DFT results

[r2SCAN+rVV10] CaSe (calcium selenide) in #160: formation energy = -2.23 eV per atom [lab value: CaSe (Fm-3m): formation enthalpy -88 kcal/mol (298 K)]
[r²SCAN] intermetallic ScHfRuRh in #99: formation energy = -0.94 eV per atom
[r²SCAN] PtCuAg2 in Pmm2: formation energy = -0.01 eV per atom
[r²SCAN] BiScO3 (bismuth scandium oxide) in #54: formation energy = -2.48 eV per atom
[r²SCAN] Y2PuN3 (yttrium plutonium nitride) in #12: formation energy = -1.81 eV per atom
[r²SCAN] Li2CaCeF8 (lithium calcium cerium fluoride) in #82: formation energy = -3.81 eV per atom
[r2SCAN+rVV10] AuSn3Sb2 (gold tin antimonide) in #71: formation energy = 0.07 eV per atom
[r2SCAN+U+rVV10] K2CrBr4 (potassium chromium bromide) in #123: formation energy = -1.52 eV per atom
[r²SCAN] intermetallic Ba2Rh5Sn4 in #69: formation energy = -0.60 eV per atom
[r2SCAN+U] CrK2Cl3F in #71: formation energy = -2.15 eV per atom
[r²SCAN] intermetallic Zr6CoGa2 in #189: formation energy = -0.41 eV per atom
[r2SCAN+U] LiTiF4 (lithium titanium fluoride) in #65: formation energy = -3.53 eV per atom
[r²SCAN] LaIrPdGe2 (lanthanum iridium palladium germanide) in #129: formation energy = -0.88 eV per atom
[r²SCAN] EuPdAl4Si2 (europium palladium aluminum silicide) in #123: formation energy = -0.53 eV per atom
[r²SCAN] intermetallic Sc3Pd in #62: formation energy = -0.46 eV per atom
[r2SCAN+rVV10] Nb4OTe9I4 in C2/c: formation energy = -0.66 eV per atom